Calculated properties

With r2SCAN+rVV10, we obtain for a CuInP2S6-type monolayer of CuSbP2Se6 (uniform polarization reversal at fixed lattice) (remark: not checked against measurements) a ΔE<sub>sw</sub> of 65.47 meV per 10-atom cell.